An atomic N adsorbate on the (111)-oriented surface of cubic Rh (space group Fm-3m) (unreconstructed vicinal (332), close-packed B-type steps (triangular microfacet), terrace width 12.3 Å, one N per 8.0 Å of step length, N in an fcc site at the step, bound to 2 step-edge and 1 terrace Rh) was studied in DFT (PBEsol) (remark: not checked against measurements), where its relative energy ΔE with respect to the most favorable terrace site equals 0.06 eV.